Formula  Symmetry  Method  Calculated widest gap near the Fermi level [eV]  Calculated gap between filled and empty levels [eV]
Sr2Zn2Sb2O  P63/mmc  hybrid DFT (HSE06)  1.150  1.150